Simulation summary

With HSE03, we obtain for ScAlGa6O12 [P1] (remark: doubtful: it includes the strain energy of another functional's geometry) an energy of mixing from ScGa3O6 and AlGa3O6 in the Cm structure of 2.250 meV/atom.